First-principles data

crystal, symmetry, system, theory, remark, ionization potential [eV]
Cd5STe4(010) surface, Cm, 9.0 Å thin film, N12, -, 5.16
Rb2AgNbS4(100) surface, Fddd, 5.8 Å thin film, PBEsol, -, 4.03
BaRhBiO6(11-20) surface, P312, 5.4 Å thin film, BEEF-vdW, -, 6.31
Mg2Cd2S3Se(010) surface, Cm, 6.2 Å thin film, PBEsol, -, 6.03
MnCr2TaO8(100) surface, Cmmm, 9.5 Å thin film, HSE06, not the ground state, 6.67
LaTaN2O(010) surface, Pbcm, 11.2 Å thin film, PBEsol, -, 5.25
TiCl2 (titanium dichloride), -, ultrathin sheet, LDA, -, 4.50
Zr2TiSn2Se10, C2/m, "ultrathin sheet, 1 monolayer", LDA, -, 5.90
RbMgMnCl6, C2, "(100) surface, 9.8 Å film", HSE06, -, 7.92
CdInAsS(11-20) surface, R3m, 8.5 Å thin film, HSE06, -, 5.88
CuC3NH4I, -, "neutral N-on-C antisite defect (N_{C}) (next to 1 H) in a sheet, 40-atom host supercell", PBEsol, doubtful, 3.97
Cu2GeSeTe2(100) surface, Imm2, 4.2 Å thin film, PBEsol, -, 4.65
Ga4Al2AsSb5(100) surface, C2, 6.4 Å thin film, r²SCAN, -, 5.01
M-yttrium tantalate(110) surface, -, 4.7 Å thin film, r²SCAN+rVV10, -, 6.50
GaGeSe, R-3m, "sheet, 2 layers", LDA, -, 5.07
SnPt2Se6, -, ultrathin sheet, HSE12s, -, 6.36
BaAg2GeS4(001) surface, I222, 11.9 Å thin film, r²SCAN, -, 5.12
Li2TiO3 (lithium metatitanate), C2/c, "(010) surface, 4.3 Å thin film", HSEsol, -, 7.13
chalcopyrite CuBSe2(110) surface, -, 7.4 Å thin film, PBEsol, -, 5.09
BeH2 (beryllium hydride), I-42d, "(110) surface, 5.6 Å thin film", r²SCAN+rVV10, -, 7.77
In4GaAs2Sb3(100) surface, I-4m2, 6.7 Å thin film, r²SCAN+D3(BJ), -, 4.68
ZnAlPS, -, "(11-20) film, about 13 Å thick (on the ordered crystal's own axes), with N for the outermost P", optB86b-vdW, -, 5.52
BaSiTe3, P-1, "(100) surface, 5.6 Å film", PBEsol+D3(BJ), -, 4.94
SiSn(001) surface, P4_322, 7.4 Å thick hydrogen-passivated film, vdW-DF-cx, -, 5.28
Sr3Si2As4(001) surface, C2/c, 6.2 Å thin film, r²SCAN, -, 4.34
YScInN3(100) surface, P4/nmm, 9.9 Å thin film, r²SCAN, -, 3.84
CdO (cadmium oxide), Pm-3n, "(110) surface, 8.8 Å thin film", N12, -, 5.41
Y2Cu2O5, C2/m, "(010) surface, 7.8 Å film", r²SCAN, -, 4.37
BaCuCrTe3(010) surface, P2_1/m, 4.2 Å thin film, optB88-vdW, -, 4.50
Mo2SeTe3, Cm, "ultrathin sheet, 3 layers thick", HSE06, doubtful, 5.47
MgSnBi2(110) surface, I-42d, 9.5 Å thin film, PBEsol, -, 4.42
Ga4SiO8(110) surface, C2/m, 8.5 Å thin film, PBEsol, -, 7.40